DFT results

We ran MACE-MPA-0 (machine-learned potential) on GaAlAsSb [Pmm2] and found that its energy of formation is -0.27 eV/atom.

Measurements on TaN (phase not stated) find a formation enthalpy of -58.2 kcal/mol (298 K). We ran r2SCAN on epsilon-tantalum nitride [P-62m] (remark: doubtful: it includes the strain energy of another functional's geometry) and found that its energy of formation is -1.37 eV/atom.

When WTiO4 [Cmmm] is calculated with vdW-DF-C09, the energy of formation is -2.72 eV/atom.

When TiNbCN [R3m] is calculated with PBE+D2 (remark: doubtful: it includes the strain energy of another functional's geometry), the energy of formation is -1.20 eV/atom.

We ran PBEsol on Hf2TiCN2 [Imm2] and found that its energy of formation is -1.66 eV/atom.

We ran PBEsol on Co7Rh [Amm2] and found that its energy of formation is 0.03 eV/atom.

We ran r2SCAN on Pd2PSb2I [P2_1] and found that its energy of formation is -0.22 eV/atom.

We ran r²SCAN+rVV10 on ZnCdPb2O4 [P4mm] and found that its energy of formation is -1.21 eV/atom.

We ran PBE on a freestanding sheet of Sc4O3Se3 and found that its energy of formation is -2.41 eV/atom.

When NbRh2CuAl8 [Cmmm] is calculated with PBE, the energy of formation is -0.32 eV/atom.

When LiBiCr4O8 [Imm2] is calculated with r2SCAN (remark: doubtful: it includes the strain energy of another functional's geometry), the energy of formation is -2.17 eV/atom.

We ran LDA on TaCo6Ge6 [P6/mmm] (remark: doubtful: it includes the strain energy of another functional's geometry) and found that its energy of formation is -0.29 eV/atom.

When Pb3ZrTi2O9 [Cmm2] is calculated with SevenNet-0 (machine-learned potential), the energy of formation is -2.39 eV/atom.

We ran LDA on SnHf5N8 [R-3m] (remark: doubtful: it includes the strain energy of another functional's geometry) and found that its energy of formation is -1.55 eV/atom.

We ran LDA on InGa4As4Sb [R3m] and found that its energy of formation is -0.24 eV/atom.

We ran MACE-MPA-0 (machine-learned potential) on SnTiSi2O8 [Pmmm] and found that its energy of formation is -2.48 eV/atom.

We ran SevenNet-l3i5 (machine-learned potential) on In2HfSiO7 [Cm] and found that its energy of formation is -2.38 eV/atom.

When Ba3Al2Sn2 [Immm] is calculated with rVV10 (remark: doubtful: it includes the strain energy of another functional's geometry), the energy of formation is -0.54 eV/atom.

When Ni8Zn5B4 [Cmmm] is calculated with PBE, the energy of formation is -0.20 eV/atom.

We ran LDA on HfZrC2 [P4/mmm] and found that its energy of formation is -0.99 eV/atom.

We ran r²SCAN+rVV10 on PtAgRh3 [R3m] (remark: doubtful: it includes the strain energy of another functional's geometry) and found that its energy of formation is 0.11 eV/atom.

We ran LAK on AgCu5Pb2 [Amm2] (remark: doubtful: it includes the strain energy of another functional's geometry) and found that its energy of formation is 0.24 eV/atom.

When Pd3Ir2NiSi3 [Pm] is calculated with r2SCAN, the energy of formation is -0.58 eV/atom.

We ran LDA on Hf3Ti2WN6 [Pm] (remark: doubtful: it includes the strain energy of another functional's geometry) and found that its energy of formation is -1.83 eV/atom.

When LiAlHf2O6 [Pmm2] is calculated with SevenNet-l3i5 (machine-learned potential), the energy of formation is -2.90 eV/atom.

When WRu [P-6m2] is calculated with PBEsol, the energy of formation is 0.09 eV/atom.

We ran PET-MAD-S 1.6 (machine-learned potential) on Sc2In3AlN6 [Fmmm] (ordered Fmmm structure with 67% unlike-atom pairs) and found that its energy of formation is -0.85 eV/atom.

When MgZnW2O8 [P2] is calculated with LDA (remark: doubtful: it includes the strain energy of another functional's geometry), the energy of formation is -2.55 eV/atom.

We ran MACE-MPA-0+D3(BJ) (machine-learned potential) on MgZnO2 [R-3m] (ordered R-3m structure with 12% unlike-atom pairs) and found that its energy of formation is -2.23 eV/atom.

We ran LDA on Mg4As2Se [P4/mmm] and found that its energy of formation is -0.53 eV/atom.

When Mo3SnSe8 [P-6m2] is calculated with LDA (remark: doubtful: it includes the strain energy of another functional's geometry), the energy of formation is -0.48 eV/atom.

We ran MACE-MPA-0+D3(BJ) (machine-learned potential) on K3TaSb2O9 [P-3m1] and found that its energy of formation is -2.17 eV/atom.